- MgTi3N in Pm-3m: r²SCAN L* value 79, colour parameter a* -2, b* 8, chroma C* 9
- C22H30CdCl2N10O6S2 in P-1: r2SCAN+rVV10 conduction-band effective mass 7.00 m_0
- Li3Pu2Cl8 (lithium plutonium chloride) in P-1: HSE06 calculated smallest valence-to-conduction band separation at the same k-point 0.42 eV
- CsTl4Br5 (cesium thallium bromide) in Immm: HSE06 calculated smallest valence-to-conduction band separation at the same k-point 3.28 eV, calculated band gap with SOC 2.98 eV, calculated direct gap Eg,dir with spin-orbit coupling included 3.02 eV